Computed values

## Si (Fd-3m), substitutional Se on the Si site at the 30° Shockley partial dislocation, Burgers vector 1/6⟨112⟩, line along ⟨110⟩, glide plane (111), core structure: glide set, with its core atoms paired along the line, one defect per 15.4 Å of line
r²SCAN results
remark: not checked against measurements
transition level above the bulk valence band (+1/0, at the core): 0.27 eV
transition level above the bulk valence band (+2/+1, in the bulk): 0.23 eV
transition level above the bulk valence band (+1/0, in the bulk): 0.58 eV

## outward diffusion of F at the Si/Ti-terminated Ti5Si3(0001) surface, the most weakly bound atom of an adsorbed layer of 10.4 F atoms/nm² (5 per cell), with the others left on the surface, from its most stable site 2.15 to 4.3 Å deep to that up to 2.15 Å deep
BEEF-vdW on rescaled rev-vdW-DF2 geometries results
remark: not checked against measurements
overall barrier (without zero-point energy): 0.99 eV

## initially bare W(110), then modified (added F: 28.3 per nm²), recoil ejection of F from the surface, kick along the outward normal to the F atom, which has 1 F-W bond to the surface and is outermost, 0.85 nm² cell at 0 K
PBEsol on r2SCAN geometries results
remark: the same calculation in r2SCAN missed its lab check on differences between elements' cohesive energies
frozen-atom removal energy (to take neutral F far away with every atom frozen): 6.89 eV

## amorphous In-Ga-Zn oxide (In:Ga:Zn = 10:1:1), O atom (neighbours Zn at 1.93 Å (which has 3 O), In at 2.03 Å (5 O), In at 2.11 Å (5 O); 3.52 Å from the defect) at an O vacancy holding one H (charge +1; as H on metal; the missing O was bonded to 3 In and 1 Zn; nearest metals In at 2.2 Å, In at 2.3 Å, Zn at 2.7 Å, In at 2.7 Å and Zn at 3.6 Å)
HSE06 on r2SCAN geometries results
remark: such values missed their lab check; a learned potential made the glass
quadrupole coupling C_Q of ¹⁷O: 4.57 MHz
field-gradient asymmetry η: 0.44

## HfSiO4 (I41/amd), titanium–phosphorus complex (Ti(Hf)–P(Si)), charge state -2, total spin 1/2, approximate point group C1
DD-PBE0 on HSE06 geometries results
net spin on all the Hf atoms: 0.01 electrons
net spin on all the O atoms: 0.07 electrons
net spin on all the P atoms: 0.00 electrons
net spin on all the Si atoms: 0.00 electrons
net spin on all the Ti atoms: 0.92 electrons

## Ga-Zn-O in the amorphous phase (Ga:Zn at. ratio 2:1), O atom (bonded to 3 Ga; 2.85 Å from the defect) at an O vacancy with one H 3.5 Å away (charge -1; as H on metal; the missing O was bonded to 2 Ga and 1 Zn; the metals nearest to the vacant site are Ga at 1.3 Å, Ga at 1.8 Å, Zn at 2.1 Å, Ga at 3.2 Å and Ga at 3.5 Å)
r²SCAN results
remark: such values missed their lab check; a learned potential made the glass; metals trap two of the electrons
quadrupole coupling C_Q of ¹⁷O: 6.00 MHz
field-gradient asymmetry η: 0.31

## Ni(CH2CHCH2)2* dissociation to Ni(CH2CHCH2)(CH2CHCH)* and H* on the Ni/Si-terminated NiSi(111) surface at a preadsorbed N(CH3)2 coverage of 2.6 nm⁻², 1.16 nm² surface supercell
harmonic transition-state theory on rev-vdW-DF2 results
remark: this method missed its lab check on clean surfaces' barriers; the layer rearranges into a higher form than its reference, and a lower one may exist; may be too fast, as any rise to the separated fragments isn't counted
log10 of the forward rate constant in s⁻¹ (200 °C): 5.6
log10 of the forward rate constant in s⁻¹ (300 °C): 6.7
log10 of the forward rate constant in s⁻¹ (400 °C): 7.5

## glassy Ga2O3, Ga atom (bonded to 5 O; 3.70 Å from the defect) at an O vacancy holding two H (charge +2; as one H on metal and a hydroxyl; the missing O was bonded to 3 Ga; nearest metals Ga at 1.8 Å, Ga at 1.9 Å, Ga at 2.3 Å, Ga at 3.0 Å and Ga at 3.7 Å)
HSE06 on r2SCAN geometries results
remark: such values missed their lab check; a learned potential made the glass; the sign means little, as η is near 1
quadrupole coupling C_Q of ⁷¹Ga: 17.4 MHz

## an O vacancy with added 2 F near the interface of amorphous HfO2 on amorphous InGa3Zn2O8, 1.0 Å into the amorphous HfO2 from interface 1
TASK results
remark: one site in one model; one charge is only metastable; the glass itself may hold the carrier; involves a charge at which the stack's own anions bond to each other; the same calculation in HSE06 missed its lab check
transition level above valence band of amorphous InGa3Zn2O8 (+2/0): -0.10 eV

## single Ta adatom at a close-packed step on the Nb(110) surface
transition-state theory on r2SCAN+rVV10 with PBEsol's prefactor results
remark: this method missed its lab check on barriers; the slab's magnetism may be an artefact
rate per path of hopping along the step's foot (25 °C): 41000 s⁻¹
rate per path of hopping along the step's foot (100 °C): 1.4e+06 s⁻¹
rate per path of hopping along the step's foot (250 °C): 7.8e+07 s⁻¹
rate per path of hopping along the step's foot (400 °C): 7.2e+08 s⁻¹

## bare Ru(0001), band of the Si-F stretch of F bonded to Si (the higher in wavenumber of 2 such; one mode per cell) at the reacting site before the step F* + SiF3* → SiF4 (earlier: SiF4 dissociates at its bond to F), 1.0 nm² cell
r2SCAN+rVV10 results
mean length of the stretching bonds: 1.584 Å
Cartesian force constant between the bond's two atoms (along the bond): 31.4 eV/Å²

## N_O-H complex near the a-HfO2/a-In2O3 interface, z = 5.5 Å into amorphous In2O3, with z = 0 at interface 1
r²SCAN results
remark: one site in one model; a metastable level in HSE06; the glass itself may hold the carrier; the passivant doesn't stay bonded at the defect; its depth differs with its charge; the same calculation in HSE06 missed its lab check
transition level above valence band of amorphous In2O3 (+1/0): 0.61 eV